compound	space group	theory	result
CaCrB₃O₇	#67	r2SCAN+U	rms atomic displacement of calcium per Cartesian direction at 0 K 0.052 Å; rms atomic displacement of chromium per Cartesian direction at 0 K 0.034 Å; rms atomic displacement of boron per Cartesian direction at 0 K 0.049 Å; rms atomic displacement of oxygen per Cartesian direction at 0 K 0.049 Å
NaVSi₂O₆ pyroxene	-	r2SCAN+U	rms atomic displacement of sodium per Cartesian direction at 0 K 0.064 Å; rms atomic displacement of vanadium per Cartesian direction at 0 K 0.037 Å; rms atomic displacement of silicon per Cartesian direction at 0 K 0.040 Å; rms atomic displacement of oxygen per Cartesian direction at 0 K 0.054 Å
Ca2InN	Cmcm	DFT (r2SCAN)	rms atomic displacement of calcium per Cartesian direction at 0 K 0.049 Å; rms atomic displacement of indium per Cartesian direction at 0 K 0.050 Å; rms atomic displacement of nitrogen per Cartesian direction at 0 K 0.062 Å
CaIn2SnO6	R3	DFT (r2SCAN)	rms atomic displacement of calcium per Cartesian direction at 0 K 0.045 Å; rms atomic displacement of indium per Cartesian direction at 0 K 0.033 Å; rms atomic displacement of tin per Cartesian direction at 0 K 0.030 Å; rms atomic displacement of oxygen per Cartesian direction at 0 K 0.054 Å
MnIrS3	R-3	DFT (r2SCAN)	rms atomic displacement of manganese per Cartesian direction at 0 K 0.046 Å; rms atomic displacement of iridium per Cartesian direction at 0 K 0.029 Å; rms atomic displacement of sulfur per Cartesian direction at 0 K 0.047 Å
InGaIrO₆	#163	DFT (r2SCAN)	rms atomic displacement of indium per Cartesian direction at 0 K 0.033 Å; rms atomic displacement of gallium per Cartesian direction at 0 K 0.037 Å; rms atomic displacement of iridium per Cartesian direction at 0 K 0.025 Å; rms atomic displacement of oxygen per Cartesian direction at 0 K 0.053 Å
Mg2VO3	Immm	r2SCAN+U	rms atomic displacement of magnesium per Cartesian direction at 0 K 0.047 Å; rms atomic displacement of vanadium per Cartesian direction at 0 K 0.037 Å; rms atomic displacement of oxygen per Cartesian direction at 0 K 0.051 Å
Sr₄SnS₅	#79	r2SCAN+rVV10	rms atomic displacement of strontium per Cartesian direction at 0 K 0.043 Å; rms atomic displacement of tin per Cartesian direction at 0 K 0.046 Å; rms atomic displacement of sulfur per Cartesian direction at 0 K 0.055 Å